DFT results

Formula, Symmetry, Method, Formation energy [eV per atom]
La3AuGa3Ge2, No. 189, r2SCAN, -0.75
AgCu5, No. 123, r2SCAN, 0.06
Ta6W5Ru, Immm, MACE-MPA-0 (machine-learned potential), -0.18
SrY3Pd4, No. 8, PET-MAD-S 1.6 (machine-learned potential), -0.82